Q: What does r2SCAN give for tetragonal As4 Ir1 Ni3 Y2 (#115)?
A: The density of states within about 0.4 eV of the Fermi level is 0.471 states/eV per atom.

Task: estimate the PET-OMAD-S (machine-learned potential) result for tetragonal C1 N2 Nb1 Zr2 (#139).
Answer: shear modulus (Hill average) 155.2 GPa, Young's modulus (Hill average) 380.8 GPa, elastic constant C11 460.1 GPa, elastic constant C12 202.7 GPa, elastic constant C13 81.39 GPa and elastic constant C33 455.5 GPa

Task: estimate the mBEEF result for Sn_Si (3-fold site) in trigonal Si5 Yb3 (#157) (1 in 15) (remark: doubtful: it includes the strain energy of another functional's geometry).
Answer: substitution energy -0.21 eV

Q: What does r²SCAN+rVV10 give for a sheet of InGaSSe (remark: doubtful)?
A: The electron affinity is 4.35 eV.

Task: estimate the PBEsol result for tetragonal Hf2 In1 Zn1 (#123).
Answer: elastic constant C33 156.6 GPa, elastic constant C44 76.83 GPa, Poisson's ratio (Hill average) 0.308, longitudinal speed of sound in a polycrystal 3.938 km/s, transverse speed of sound in a polycrystal 2.074 km/s and elastic Debye temperature 258.8 K

Task: estimate the PBEsol result for Fe_Al (site 2 of 7) in monoclinic Al4 Mo1 (#8) (1 in 24).
Answer: lattice constant a 5.230 Å, lattice constant b 17.62 Å, lattice constant c 5.166 Å, mean distance from the doped site to its 13 nearest neighbours 2.860 Å and change in volume per atom -0.905 %

Q: What does MACE-MPA-0 (machine-learned potential) give for fergusonite terbium orthoniobate?
A: The energy of formation is -3.29 eV/atom.

Task: estimate the r²SCAN+rVV10 result for a (100) slab of monoclinic Ca3 Hf1 N6 Zr2 (#12) (7.0 Å film).
Answer: ionization energy 3.35 eV

Q: What does mTASK give for NaSrPb3B3N6 (R-3m)?
A: The mean electron mass is 0.35 m_e.

Q: What does MACE-MPA-0 (machine-learned potential) give for VCr5Mo (P21/m)?
A: The bulk modulus is 252 GPa.

Q: What does PBEsol give for neutral V_O in rhombohedral iridium(VI) oxide (#167) (32-atom cell, O-rich)?
A: The defect formation energy is 2.41 eV.

Q: What does PBEsol give for a (10-10) slab of hexagonal Co5 Ir1 (#189) (15.1 Å film)?
A: The theoretical band gap is 0.00 eV.

Task: estimate the r²SCAN+rVV10 result for orthorhombic Ca2 Ir2 Ni1 (#71) (remark: doubtful: it includes the strain energy of another functional's geometry).
Answer: energy of formation -0.38 eV/atom

Q: What does WC give for neutral V_Ga (5-fold site) in tetragonal Ca1 Ga3 Zn1 (#119) (25-atom cell, from the pure elements) (remark: doubtful: it includes the strain energy of another functional's geometry)?
A: The defect formation energy is 1.16 eV.

Task: estimate the PBEsol result for neutral V_Se (site 1 of 2) in rhombohedral manganese(II) selenide (#166) (24-atom cell) (remark: not the ground state).
Answer: spin polarisation near the Fermi level -7.05 %, net spin moment of the cell 44.38 μB and largest spin moment on one atom 3.923 μB

Task: estimate the PET-OMat-S (machine-learned potential) result for monoclinic Se1 Te3 Zn4 (#8).
Answer: bulk modulus 45 GPa

Q: What does r2SCAN give for orthorhombic Ga2 Y1 Zn2 (#69)?
A: The volume is 17.9 Å³/atom.

Q: What does r2SCAN give for Bi_Sn in cubic Au1 Sn1 Zr6 (#200) (1 in 4)?
A: The substitution energy is 0.57 eV.

Task: estimate the PBEsol result for Cs2AgAuTe2 (P-6m2).
Answer: shear modulus (Hill average) 14.56 GPa, Young's modulus (Hill average) 37.47 GPa, elastic constant C11 68.85 GPa, elastic constant C12 38.14 GPa, elastic constant C13 11.36 GPa and elastic constant C33 33.74 GPa

Q: What does PBEsol give for P_O in B3 zinc(II) oxide (1 in 16)?
A: The net spin moment of the cell is 1 μB and the largest spin moment on one atom is 0.252 μB.

Q: What does HSE06 give for orthorhombic Mo1 Ta1 V1 (#74) (remark: doubtful: it includes the strain energy of another functional's geometry)?
A: The energy of formation is -0.20 eV/atom.

Task: estimate the HSE06 result for a (10-10) slab of rhombohedral Al2 Mo3 W3 (#155) (4.0 Å film).
Answer: work function 4.30 eV

Q: What does PBEsol+D3(BJ) give for neutral V_C (site 3 of 6) in trigonal C3 Pb1 Si2 (#156) (36-atom cell) (remark: doubtful: the moment doesn't fit the electron count, so bands are partly filled on this k-mesh)?
A: The theoretical gap between filled and empty levels is 0.000 eV.

Task: estimate the MS-PBEl result for Br_Te (site 2 of 2) in rhombohedral Pd3 Rh1 Te6 (#146) (1 in 18) (remark: doubtful: it includes the strain energy of another functional's geometry).
Answer: substitution energy 0.42 eV

Task: estimate the HSE06 result for N substituting for O (site 5 of 7) in BaH2SiP4O14 (P-1) (7.14% N).
Answer: theoretical widest gap near the Fermi level 3.974 eV, theoretical gap between filled and empty levels 3.864 eV and net spin moment of the cell 1 μB

Q: What does TM give for neutral V_Ba (next to 3 Se and 4 Te) in orthorhombic Ba1 Se1 Te1 (#44) (36-atom cell)?
A: The density of states within about 0.4 eV of the Fermi level is 0.262 states/eV per atom.

Task: estimate the PBEsol result for a (010) slab of orthorhombic Be1 S2 Zn1 (#26) (6.3 Å film).
Answer: surface energy 0.56 J/m2

Q: What does HSE06 give for the (100) surface of Sr4PbS5 (I4/mmm) (8.4 Å film)?
A: The theoretical smallest direct gap is 2.610 eV.

Q: What does EAM (force field) give for trigonal Ag1 Cu2 (#151)?
A: The elastic constant C44 is 39.64 GPa, the Poisson's ratio (Hill average) is 0.375, the longitudinal speed of sound in a polycrystal is 4.471 km/s, the transverse speed of sound in a polycrystal is 2.002 km/s and the elastic Debye temperature is 280.1 K.

Task: estimate the HSE06 result for cubic Al1 Co1 Cu1 Ir1 (#216).
Answer: net moment 0.43 μB/atom

Task: estimate the LDA result for Fe3PtN (Pm-3m).
Answer: density of states within about 0.4 eV of the Fermi level 0.931 states/eV per atom, spin polarisation near the Fermi level -55.51 % and largest spin moment on one atom 2.492 μB

Task: estimate the mBEEF result for neutral Mg_Ti in rhombohedral C1 Mg1 Ti2 (#166) (28-atom cell).
Answer: density of states within about 0.4 eV of the Fermi level 0.537 states/eV per atom